Computed values

HSE06 predicts that BaSrTe2 [R-3m] has a calculated bandgap of 2.4 eV. HISS predicts that Al₃PdIr₂Zr₃(10-10) surface [P-62m, hexagonal] (6.2 Å film) has a calculated bandgap of 0.0 eV. HSE06 gives CuY₂S₂Te₂O₁₄ [P-1, triclinic] a calculated bandgap of 4.1 eV. r2SCAN predicts that uranium dodecaboride(001) surface [Fm-3m, cubic] (7.4 Å film) has a calculated bandgap of 0.0 eV. In the lab, bulk UB12 (cubic UB12 type, Fm-3m) shows a band gap of 0 eV (a metal, no gap).